r²SCAN gives Gd-doped wurtzite Al0.67Sc0.33N with Gd on 8.33% of cation sites (stress-free, one quasi-random Al28Sc16Gd4N48 cell, uniform polarization reversal through the layered hexagonal structure) a P_s along c (ΔP/2) of 103.4 μC/cm².